First-principles data

Task: estimate the PET-OMat-S (machine-learned potential) result for an In-for-Ge substitution (In_{Ge}) (site 1 of 2) in monoclinic ordered GeS0.5Te0.5 [Cm] (1 in every 18 substituted).
Answer: substitution energy -0.22 eV

Task: estimate the PBE result for a Te-for-As substitution (Te_{As}) in tetragonal B2NAs [P-4m2] (1 in every 8 substituted).
Answer: substitution energy 3.66 eV

Q: What does PET-OMat-S (machine-learned potential) give for a Sb-for-Mo substitution (Sb_{Mo}) in orthorhombic ordered W0.5Mo0.5N [Pmc21] (1 in every 8 substituted)?
A: The substitution energy is 5.17 eV.

Task: estimate the r2SCAN+SOC result for a Hf-for-Sc substitution (Hf_{Sc}) in hexagonal ScOs2 [P63/mmc] (1 in every 12 substituted) (remark: doubtful: it includes the strain energy of another functional's geometry).
Answer: substitution energy -0.02 eV

Task: estimate the SCAN result for a B-for-Si substitution (B_{Si}) (site 2 of 2) in trigonal MoSiC2 [P3m1] (1 in every 8 substituted) (remark: doubtful: it includes the strain energy of another functional's geometry).
Answer: substitution energy 2.04 eV

Q: What does LDA give for N substituting for O (next to 2 Al, 1 Ga and 1 Zn) in Zn2GaAl3O8 [R-3m] (1 in 16) (remark: doubtful: it includes the strain energy of another functional's geometry)?
A: The substitution energy is 5.25 eV.

Q: What does PBEsol give for a Bi-for-S substitution (Bi_{S}) (next to 1 Nb and 2 W) in a sheet of NbW2S6 (1 in every 30 substituted)?
A: The substitution energy is 2.30 eV.

Task: estimate the LDA result for an O-for-N substitution (O_{N}) (site 4 of 4) in monoclinic GeSi2N4 [P21/m] (1 in every 16 substituted).
Answer: substitution energy 0.58 eV

Q: What does LDA give for a Si-for-Al substitution (Si_{Al}) (site 2 of 2) in trigonal ordered Ga0.25Al0.75As [P-3m1] (1 in every 12 substituted) (remark: doubtful: it includes the strain energy of another functional's geometry)?
A: The substitution energy is 0.94 eV.

Task: estimate the SevenNet-l3i5 (machine-learned potential) result for a Cl-for-N substitution (Cl_{N}) in tetragonal Hf2CN [P4/mmm] (1 in every 8 substituted).
Answer: substitution energy 3.10 eV

Q: What does r2SCAN give for an As-for-N substitution (As_{N}) in zincblende gallium(III) nitride (1 in every 27 substituted)?
A: The substitution energy is 3.47 eV.

Q: What does r2SCAN give for In substituting for Ti in Mn2TiSnO6 [R3] (1 in 4) (remark: doubtful: it includes the strain energy of another functional's geometry)?
A: The substitution energy is 4.92 eV.

Q: What does MACE-MPA-0+D3(BJ) (machine-learned potential) give for a Se-for-Br substitution (Se_{Br}) in rhombohedral potassium bromide [R-3m] ((111)-oriented, in-plane biaxial strain of -2.4%, 1 of 16 sites doped)?
A: The substitution energy is 2.72 eV.

Task: estimate the PBEsol result for a B-for-Si substitution (B_{Si}) (site 3 of 6) in trigonal Si6Ge5Sn [P3m1] (1 in every 18 substituted).
Answer: substitution energy 0.75 eV

Task: estimate the PBEsol result for Br substituting for Se (site 2 of 3) in Mg2Hg2TeSe3 [R3m] (1 in 12).
Answer: substitution energy -0.17 eV

Q: What does PBE give for a Ti-for-Nb substitution (Ti_{Nb}) in trigonal TaNb2C3 [P-3m1] (1 in every 8 substituted) (remark: doubtful: it includes the strain energy of another functional's geometry)?
A: The substitution energy is -0.72 eV.

Task: estimate the PBE+D3 result for a Br-for-Te substitution (Br_{Te}) in trigonal BaCd2CTe [P3m1] (1 in every 6 substituted) (remark: doubtful: it includes the strain energy of another functional's geometry).
Answer: substitution energy -0.68 eV

Task: estimate the PET-OMAD-S (machine-learned potential) result for a Te-for-S substitution (Te_{S}) (next to 1 Cd and 3 Zn) in trigonal ordered Cd0.5Zn0.5S [P3m1] (1 in every 18 substituted).
Answer: substitution energy 0.75 eV

Q: What does MACE-MPA-0+D3(BJ) (machine-learned potential) give for a N-for-O substitution (N_{O}) (site 2 of 5) in monoclinic ordered Cd0.4Zn0.6O [Cm] (1 in every 15 substituted)?
A: The substitution energy is 4.19 eV.

Q: What does PBEsol give for Co substituting for Ni (site 1 of 2) in MnNi2TiO6 [R3] (1 in 8) (remark: doubtful)?
A: The substitution energy is 0.09 eV.

Q: What does PBEsol give for V substituting for Sn in SnSi2Ge3 [P3m1] (1 in 4) (remark: doubtful)?
A: The substitution energy is 2.00 eV.

Task: estimate the PBE result for a Pb-for-In substitution (Pb_{In}) in chalcopyrite copper indium selenide [I-42d] (1 in every 8 substituted).
Answer: substitution energy 0.89 eV

Task: estimate the PBE+D3(BJ) result for a Ge-for-As substitution (Ge_{As}) in tetragonal aluminium arsenide [I-4m2] ((001)-oriented, in-plane biaxial strain of -1%, 1 of 27 sites doped) (remark: doubtful: it includes the strain energy of another functional's geometry).
Answer: substitution energy 1.88 eV

Q: What does SevenNet-l3i5 (machine-learned potential) give for Fe substituting for Ti in HfTiN [Cmmm] (1 in 8)?
A: The substitution energy is 2.36 eV.

Q: What does PBEsol give for C substituting for N (site 1 of 4) in Ge3N4 [P31c] (1 in 16)?
A: The substitution energy is 2.85 eV.

Task: estimate the r2SCAN+D3(BJ) result for a P-for-S substitution (P_{S}) (next to 1 Mo and 2 Ti) in orthorhombic TiMo2TaS8 [Pmm2] (1 in every 32 substituted).
Answer: substitution energy 1.52 eV

Q: What does PBEsol give for a Te-for-Br substitution (Te_{Br}) in rhombohedral Na4PBr [R-3m] (1 in every 4 substituted)?
A: The substitution energy is 1.02 eV.

Q: What does PBE give for a Sn-for-Ga substitution (Sn_{Ga}) in tetragonal silver gallium ditelluride [I-42d] (1 in every 8 substituted) (remark: doubtful: it includes the strain energy of another functional's geometry)?
A: The substitution energy is 0.87 eV.

Task: estimate the LDA result for a Sb-for-Te substitution (Sb_{Te}) in orthorhombic ZnHgSTe [Pmm2] (1 in every 8 substituted).
Answer: substitution energy 1.01 eV

Q: What does PBE give for a Re-for-W substitution (Re_{W}) in α-tungsten silicide (1 in every 9 substituted) (remark: doubtful: it includes the strain energy of another functional's geometry)?
A: The substitution energy is 0.25 eV.

Q: What does PBEsol give for C substituting for Ge (site 3 of 3) in SnSi6Ge7 [R3] (1 in 21)?
A: The substitution energy is 1.19 eV.

Q: What does PBE give for a Pt-for-Li substitution (Pt_{Li}) (3-fold site) in rhombohedral Li2HfWO6 [R3] (1 in every 8 substituted)?
A: The substitution energy is 6.99 eV.